Simulation summary

wet-etch step in which aqueous F⁻ breaks the Si-O bond of the SiO₂ cluster model Si(OH)F₂-OSiH₃, 1 M etchant, 6 more waters treated explicitly, associative channel | r2SCAN-D4/SMD//B3LYP-D4 (remark: this method missed its lab check; in ωB97M-V/SMD it lies below a neighboring minimum, so is no barrier from that side) | Gibbs energy of the first transition state relative to the separated reactants (Si-F forms, 25 °C): 3.4 kJ/mol | Gibbs energy of the third transition state relative to the separated reactants (H transfer, 25 °C): 13.8 kJ/mol | Gibbs energy of the fourth transition state relative to the separated reactants (H transfer, 25 °C): 16.1 kJ/mol
gas-phase dissociation MoCp(CO)2⁻ → Mo(CO)2⁻ + Cp | ωB97M-V//ωB97X-D3(BJ) (remark: not checked against measurements) | dissociation energy at 0 K: 4.84 eV
isolated neutral C–F diatomic system, projectile: F, target: C at rest, energy: lab frame, scattering: classical, potential: repulsive part, state: lowest found | scalar-relativistic r2SCAN (remark: not checked against measurements) | nuclear stopping cross section (at 258 eV): 144 eV Å² | nuclear stopping cross section (at 775 eV): 243 eV Å² | nuclear stopping cross section (at 2582 eV): 316 eV Å² | nuclear stopping cross section (at 7745 eV): 313 eV Å²
one Ru atom on free-standing monolayer h-BN with a single B vacancy, at 2% biaxial tension | rev-vdW-DF2 on r2SCAN+rVV10 geometries (remark: the same calculation in r2SCAN+rVV10 missed its lab check) | binding energy (at its deepest site, against the free atom, positive if bound): 9.39 eV | energy relative to the free atom (at the transition state for passing through): -7.82 eV | energy relative to an adatom on the pristine sheet (at its deepest site): -8.06 eV | energy relative to an adatom on the pristine sheet (at the transition state for passing through): -6.49 eV
2H-tungsten diselenide (P6₃/mmc), substitutional Co on the W site, Δμi = 0 for all elements, relative to the elemental phases | r2SCAN+rVV10 with HSE06 band edges (remark: not checked against measurements) | formation energy with Fermi level in mid gap: 3.14 eV | most stable charge with Fermi level in mid gap: 0.00 e
gas-phase DEA reaction NHCl₂ + e⁻ → NCl₂ + H⁻ | B2GP-PLYP-D3(BJ)//ωB97X-D3(BJ) (remark: not checked against measurements) | thermochemical threshold energy at 0 K: 2.78 eV
Pca2_1 HfO₂ (111) slab in vacuum (5 cation layers), polar axis [001], adsorbed species: OH⁻ (positive face) and H⁺ (negative face), 2 each per 45 Å² | r2SCAN+rVV10 (remark: not checked against measurements) | change from the bulk in the spacing between cation layers 1 and 2 (counted from the polarization's positive face): -0.8 % | change from the bulk in the spacing between cation layers 2 and 3 (counted from the polarization's positive face): -2.6 % | change from the bulk in the spacing between cation layers 3 and 4 (counted from the polarization's positive face): -2.5 % | change from the bulk in the spacing between cation layers 4 and 5 (counted from the polarization's positive face): -0.7 %
CF₃CH₂CH₃ → CF₃ + C₂H₅ (gas phase), parent molecule: 1,1,1-trifluoropropane | PBE0-D3(BJ)//ωB97X-D3(BJ) (remark: not checked against measurements) | bond dissociation energy at 0 K: 4.12 eV
amorphous TiO₂ with 4.1 OH/nm², reaction AcOH → OAc* + H* (by O-H scission; AcOH = acetic acid), lateral cell area 1.46 nm², under 10 Pa of gas | transition-state theory on ωB97M-V//r2SCAN+rVV10 (remark: r2SCAN+rVV10 missed its lab check on sticking probabilities; one patch of a glass that a learned potential made; the product can fall back, so it assumes a further step that takes 1 s; with estimated vibrations) | log10 of the net rate per site in s⁻¹, ignoring competing reactions (150 °C): -1.0 | log10 of the net rate per site in s⁻¹, ignoring competing reactions (250 °C): -3.1 | log10 of the net rate per site in s⁻¹, ignoring competing reactions (350 °C): -4.9 | log10 of the net rate per site in s⁻¹, ignoring competing reactions (450 °C): -6.3
unpassivated silicon (100) in the p(2×2) tilted-dimer structure, S atom (bonded to H and C, and to Si of the surface) of intact adsorbed EtSH, at a coverage of 0.85/nm² | r2SCAN ΔSCF on r2SCAN+rVV10 geometries (remark: not checked against measurements; at best metastable, as a reacted form is lower) | core-level S 2p3/2 binding-energy shift (relative to S bonded to H and C in gaseous EtSH): 0.07 eV | initial-state part of the S 2p3/2 shift (relative to S bonded to H and C in gaseous EtSH): 2.86 eV | final-state (screening) part of the S 2p3/2 shift (relative to S bonded to H and C in gaseous EtSH): -2.79 eV
a-InGaZnO (In:Ga:Zn = 4:1:1), O atom (bonded to 4 In; 3.24 Å from the defect) at an O vacancy holding two H (charge +2; as one H on metal and a hydroxyl; the missing O was bonded to 4 In; nearest metals In at 2.1 Å, In at 2.2 Å, In at 2.3 Å, In at 2.7 Å and In at 3.6 Å) | HSE06 on r2SCAN geometries (remark: such values missed their lab check; a learned potential made the glass; includes a lasting rearrangement of the glass) | quadrupole coupling C_Q of ¹⁷O: 2.98 MHz
transition state for the gas-phase protolysis reaction BBr₃ + N₂H₄ → BBr₂NHNH₂ + HBr, reaction path with spin multiplicity 1 | ωB97X-D3(BJ) | magnitude of the imaginary frequency: 492 cm-1 | total Hirshfeld charge on the first reactant's atoms: -0.28 e
the reaction C6H6* → cyclo[CCHCHCHCHCH]* + H* on Co(0001) | rev-vdW-DF2 (remark: not checked against measurements) | reaction energy (each species adsorbed separately): 0.58 eV
Ge (germanium), Ga substitutional, [defect] = 1×10²⁰ cm⁻³, q = -1, ignoring scattering from mobile carriers | PBEsol (partly with r2SCAN force constants) + T-matrix and Boltzmann transport (remark: the same calculation in r2SCAN missed its lab check on dopants that give free carriers; the host's gap nearly or wholly closes in this functional) | lattice thermal conductivity at 300 K (free paths limited by boundaries to 20 nm): 7.02 W/(m K) | lattice thermal conductivity at 300 K (free paths limited by boundaries to 100 nm): 15.0 W/(m K) | lattice thermal conductivity at 300 K (free paths limited by boundaries to 1000 nm): 27.9 W/(m K)
reaction TaClBr(g) + e⁻ → TaBr⁻(g) + Cl(g) | ωB97M-V//ωB97X-D3(BJ) (remark: not checked against measurements; includes a large, rough spin-orbit shift; a ground state's spin is unsure) | thermochemical threshold energy at 0 K: 3.67 eV
NiAl (nickel monoaluminide) (Pm3̄m), Ag diffusion via vacancies, Ni sublattice, paired with V_Ni, rich limits at the elemental references or the onset of spontaneous vacancy formation, other compounds not considered | RPBE on r2SCAN geometries (remark: the same calculation in r2SCAN missed its lab check; an upper bound; diffusion in real samples may be far faster) | activation energy of diffusion with equilibrium vacancies (Ni-rich): 3.36 eV | activation energy of diffusion with equilibrium vacancies (Al-rich): 2.32 eV
CpH adsorbed on Si-terminated NiSi2(111) | rev-vdW-DF2 | shortest bond from adsorbate C to surface Si: 2.01 Å | longest C-C bond length within the adsorbate: 1.55 Å
TiO₂:Al (rutile, 2 Al_Ti + 1 V_O in 8 f.u.), most stable configuration found, (001)-oriented film, +1% in-plane biaxial strain, Cm symmetry | r2SCAN+rVV10 (remark: not checked against measurements) | effective coordination number of Ti: 5.3 | largest displacement of Ti from its ideal site: 0.45 Å | largest displacement of O from its ideal site: 0.28 Å
rutile TiO₂/SnO₂ (101) superlattice, unstressed stack of alternating 1- and 1-cation-plane slabs, Pc space group, ideal rutile coordinate system | LDA (remark: not checked against measurements; undoped rutile TiO2 comes out much too soft) | mean polar displacement of Ti along a: 0.099 Å | mean polar displacement of Ti along b: 0.000 Å | mean polar displacement of Ti along c: 0.047 Å
iridium on the aluminum sublattice at the asymmetric Σ75 boundary between (3 4̄ 0) and (2 1̄1 10) grains of CsCl-type IrAl misoriented by 52.2°, areal antisite concentration of 1.49 nm⁻², lowest-energy geometry obtained | PBEsol + Landauer transport (remark: the same calculation in r2SCAN missed its lab check on pure metals' clean boundaries; a lower structure may exist; may not be converged) | specific resistance: 7.92 fΩ m² | mean electron reflection probability: 72.0 % | Landauer conductance per area: 0.09100 ×10¹⁵ S/m²
P4mm BaTiO₃(001) slab between two RuO₂-terminated SrRuO₃(001) electrodes held at the same potential, 17 cation planes thick, ending in BaO, cubic perovskite SrRuO3 strained to fit the film, abrupt single-domain model, with Ca in place of all the outermost cations at its top interface, at the bottom electrode | r2SCAN+rVV10 (remark: this method missed its lab check; sensitive to spin; a band edge is near the Fermi level in r2SCAN+rVV10, so carriers may spill into the film; includes any change in the interface's bonding) | change in the electron barrier on polarization switching (pointing away from the electrode minus toward it): 0.81 eV | change in the electron barrier on polarization switching (pointing away from the electrode minus toward it, scaled to a thick film): 1.28 eV | effective screening length: 0.165 Å
non-polar orthorhombic (Pbcn) HfO2 with Gd on 3.12% of the cation sites and Nb on 3.12% of the cation sites, stress-free, one quasi-random Hf30GdNbO64 cell | PBEsol (remark: not checked against measurements; 4f levels left out) | theoretical band gap (counting any defect levels): 3.70 eV
a-C:H with 36 at.% H (modeled as C₉₆H₅₄), one N2 molecule, at the limiting aperture of a single model cell, centered 1.81 Å from the closest atom of the undeformed glass, with a nearest contact of 1.89 Å from diffusant N to network H | r2SCAN on r2SCAN+rVV10 geometries (remark: not checked against measurements; the glass is a bond-switching model; for the intact gas, which may also react with the glass) | barrier to permeation (highest point of the easiest path through the glass, relative to the free gas): 1.48 eV | barrier to diffusion (highest point of the easiest path through the glass, relative to the lowest site): 1.53 eV
GaN:P (wurtzite, 4.17% of anion sites substituted), fully relaxed Ga₄₈P₂N₄₆ supercell, single-domain | LDA (remark: not checked against measurements) | piezoelectric constant e33: 0.78 C/m² | piezoelectric constant e31: -0.42 C/m² | piezoelectric constant e15: -0.29 C/m² | piezoelectric constant e31,f of a clamped film: -0.61 C/m²